Calculated properties

At the HSE06 hybrid DFT level, Ge on the S site (Ge_S) in 3R-MoS2 (3a site, 3-fold coordinated by Mo, average neighbour distance 2.40 Å, with elemental reservoirs) (remark: not converged with the cell's size; not checked against measurements) shows a formation energy with Fermi level at valence band top (charge 0) of 3.31 eV.

According to HSE06-D3(BJ)//r2SCAN+rVV10, bis(2,4-dimethylpentadienyl)ruthenium adsorbed on a full inhibitor layer of acetylacetone (enol) (bound by Hacac + NH2* → C5H7O2* + NH3; 3.4 per nm²) on amorphous Si3N4 with 4.3 NH2 and 4.3 NH per nm² (1.16 nm² cell) (remark: not checked against measurements; one patch of a glass that a learned potential made; the slab has a lower form) has a molecular adsorption energy (negative if bound) of -0.71 eV.

At the r2SCAN+rVV10 level, the reaction P2(g) → P2* (adsorption of a growth species) on clean GaP(001)-2×4 with mixed dimers (simulation box cross-sectional area: 2.36 nm2) (remark: a bond of the slab itself opens) shows a change in the cell's outward dipole (with the molecule adsorbed, from the slab before adsorption) of -0.33 e Å.

At the r2SCAN meta-GGA level, an O atom (bonded to 1 In, 1 Ga and 1 Zn; to 1 In, 1 Ga and 2 Zn without the defect; 2.54 Å from the defect) at an O vacancy (charge 0; the missing O was bonded to 1 Ga and 3 Zn; nearest metals Zn at 1.5 Å, Zn at 1.6 Å, Zn at 1.9 Å, Ga at 2.6 Å and Zn at 3.1 Å) in amorphous oxide with a metal composition of In:Ga:Zn = 1:3:6 (remark: such values missed their lab check; a learned potential made the glass; includes a lasting rearrangement of the glass) shows a quadrupole coupling C_Q of ¹⁷O of 4.83 MHz and a field-gradient asymmetry η of 0.88.

According to harmonic transition-state theory on r2SCAN+rVV10//rev-vdW-DF2, the dissociation of adsorbed Ru(CH2CHCHCH2) into adsorbed Ru(CH2CHCHCH) and H on Ru(10-11) (remark: the same calculation in rev-vdW-DF2 missed its lab check on barriers) has a log10 of the forward rate constant in s⁻¹ (200 °C) of 11.5, a log10 of the forward rate constant in s⁻¹ (300 °C) of 11.7, a log10 of the forward rate constant in s⁻¹ (400 °C) of 11.9 and a log10 of the backward rate constant in s⁻¹ (300 °C, per site at unit coverages) of 6.7.

At the optB88-vdW//rev-vdW-DF2 level, atomic H adsorbed on Al-terminated θ-CuAl2(001) precovered with 4.8 N(CH3)2 per nm² (slab area 1.46 × 10⁻¹⁴ cm² per cell) (remark: the same calculation in rev-vdW-DF2 missed its lab check on clean surfaces; the surface itself rearranges; the search may have missed a lower arrangement of the layer) shows a formation energy (against H2(g)) of -0.07 eV and a change in adsorption energy from the clean surface (positive if weaker) of 0.07 eV.

According to r2SCAN on r2SCAN+rVV10 geometries, a surface Rh atom (bonded to 9 Rh, and to S of the adsorbate; 0.1 Å above the adsorbate-free surface's top heavy atom; one of 2 alike) beside intact adsorbed SF4 on bare Rh(111) (coverage 1.01 per nm²) has a Bader charge of Rh (ground state) of 0.00 e and a Bader charge of Rh (with the core hole, counting its charge) of -0.11 e.

At the PBEsol (partly with r2SCAN force constants) + T-matrix and Boltzmann transport level, interstitial Mg in 3C-SiC in F-43m (charge +2, no free-carrier scattering, 1e20 defects/cm³) (remark: the same calculation in r2SCAN missed its lab check on dopants that give free carriers; the defect's scattering is probably a little low; may not be converged in the phonon mesh) shows a reduction of the lattice thermal conductivity at 300 K of 47 % and an added thermal resistivity at 300 K of 1.8 m K/kW.

According to HSE06 (partly with r2SCAN force constants) + T-matrix and Boltzmann transport, a substitutional La impurity (La_C) in C in #227 (q = -1, n_def = 1 × 10²⁰ cm⁻³, no scattering by free carriers) (remark: the same calculation in r2SCAN missed its lab check on dopants that give free carriers; from a small supercell, whose images affect the defect strongly) has a lattice thermal conductivity at 300 K (with only the defect's mass change) of 548 W/(m K) and a lattice thermal conductivity at 300 K (with only the defect's force-constant change) of 602 W/(m K).

At the LAK on r2SCAN geometries level, Si-site-doped SiGe (F-43m) with 8.7×10²⁰ C atoms per cm³ (3.7% of that sublattice) (ordered alloy, periodic dopants in charge state q = 0, undoped lattice parameters from r2SCAN, w/o SOC) (remark: not checked against measurements) shows a calculated band gap of the undoped host of 1.111 eV and a calculated gap between the doped cell's filled and empty bands (at the sampled k-points) of 0.533 eV.

At the r2SCAN+rVV10 level, Zr(NEtMe)4 adsorbed on hydroxylated hexagonal La2O3(0001), with 10.0 OH per nm² (non-dissociative adsorption, θ = 0.83 nm⁻²) (remark: one of several forms of this termination; the surface is metastable, as it has a lower form; a bond of the surface opens) shows a shortest bond from adsorbate N to surface La of 2.76 Å, a shortest bond from adsorbate Zr to surface O of 2.27 Å, a shortest hydrogen bond (O-H···N, from the surface's H to the acceptor) of 1.70 Å, a largest change in Zr-N bond length on adsorption of 0.261 Å, a largest change in C-C bond length on adsorption of 0.015 Å and a largest change in C-N bond length on adsorption of 0.013 Å.

At the r2SCAN meta-GGA level, a Zn atom (neighbours O at 1.96, 2.00 and 2.01 Å; H at 1.70 Å; nearest metal Zn at 2.87 Å; 1.7 Å from the defect) at an O vacancy holding one H (charge +1; as H on metal; the missing O was bonded to 1 In and 4 Zn; nearest metals Zn at 1.8 Å, Zn at 2.2 Å, In at 2.2 Å, Zn at 2.6 Å and Zn at 2.7 Å) in indium zinc oxide (amorphous, 1 In per 5 Zn) (remark: not checked against measurements; a learned potential made the glass; without the cell's charged background, about 0.2 eV higher per unit of positive charge; with the core hole its sign may differ) shows an initial-state Zn 1s binding-energy shift (relative to its element's mean in the defect-free film) of 0.62 eV and an initial-state Zn 1s binding-energy shift (relative to the same atom without the defect) of -0.41 eV.

According to r2SCAN meta-GGA, a Zn atom (bonded to 4 O; 3.09 Å from the defect) at interstitial H (charge +1; as a hydroxyl; nearest metals Zn at 2.3 Å, Ga at 2.4 Å, Ga at 2.7 Å, Zn at 2.9 Å and Zn at 3.1 Å) in amorphous oxide with a metal composition of In:Ga:Zn = 1:1:2 (remark: such values missed their lab check; a learned potential made the glass; includes a lasting rearrangement of the glass) has a quadrupole coupling C_Q of ⁶⁷Zn of 19.9 MHz and a field-gradient asymmetry η of 0.57.

At the B2GP-PLYP-D3(BJ)//ωB97X-D3(BJ) level, gaseous TiBr⁻ (triplet, anion of: titanium monobromide) (remark: the singlet is spin-contaminated, so the true gap is probably about twice this) shows an electronic energy of the singlet relative to the triplet of 0.53 eV.

According to optB88-vdW//rev-vdW-DF2, Al(C2H5)3 on Al/Ni-terminated NiAl(110) with 6.4 preadsorbed CO per nm² (slab area 0.94 × 10⁻¹⁴ cm² per cell) (remark: the same calculation in rev-vdW-DF2 missed its lab check on clean surfaces) has an adsorption energy (negative if bound) of -1.00 eV.

According to r2SCAN-D4//ωB97X-D3(BJ), the gas-phase dissociative electron attachment e⁻ + GaMe2(OSiH3) → GaMe(OSiH3)⁻ + CH3 (remark: not checked against measurements) has a thermochemical threshold energy at 0 K of 1.30 eV.